formula	case	method	remark	electrostatic potential difference at s = 0.3 Å (top vacuum minus bottom vacuum) [V]	electrostatic potential difference at s = 0.61 Å (top vacuum minus bottom vacuum) [V]	electrostatic potential difference at s = 0.92 Å (top vacuum minus bottom vacuum) [V]	electrostatic potential difference at s = 1.24 Å (top vacuum minus bottom vacuum) [V]	electrostatic potential difference at s = 1.55 Å (top vacuum minus bottom vacuum) [V]	electrostatic potential difference at s = 1.86 Å (top vacuum minus bottom vacuum) [V]
ML α-In₂Se₃	at +4% biaxial strain, uniform polarization reversal at fixed lattice, starting with the fourfold metal below and sixfold above, s is the path length over all atoms	r2SCAN+rVV10	not checked against measurements	-1.28	-1.24	-1.17	-1.05	-0.88	-0.66